Calculated properties

formula; space group; theory; E_mix (ref. RbAuS₂ and CsAuS₂, both P4/mbm) [meV/atom]
Au2 Cs1 Rb1 S4; P4/m, #83; r2SCAN+rVV10; 1.549